Simulation summary

Calculations on a copper substitutional on zinc in zinc oxide (charge +1, spin 1, about C1 symmetry, nucleus: Zn with 4 O at 1.95 to 2.04 Å, 3.21 Å from the atom with the most spin) with HSE06 (remark: the isotropic part lacks core polarization) yield a principal component of A(⁶⁷Zn) with the smallest absolute value of -2.39 MHz, a middle ⁶⁷Zn A-tensor principal value (ordered by magnitude) of -3.46 MHz and a ⁶⁷Zn HFC tensor eigenvalue of greatest magnitude of -4.47 MHz.

With HSE06, we obtain for a silicon–vacancy defect pair (Si_Ga–V_Zn) in monoclinic IGZO in P2/m (Ga and Zn ordered in rows, charge 0, spin 1/2, about C1 symmetry, nucleus: Zn with 4 O at 1.97 to 1.99 Å, 1.99 Å from the atom with the most spin) (remark: this charge is never the stable one; the isotropic part lacks core polarization) a principal component of A(⁶⁷Zn) with the smallest absolute value of -14.5 MHz, a middle ⁶⁷Zn A-tensor principal value (ordered by magnitude) of -14.8 MHz and a ⁶⁷Zn HFC tensor eigenvalue of greatest magnitude of -18.0 MHz.